First-principles data

Task: estimate the DFT (PBE) result for CuInSe2 (I-42d) (on the lattice of CuInS2).
Answer: ⟨dNN⟩ 2.370 angstrom and ⟨d⟩ from the Se site to its 4 NNs 2.427 angstrom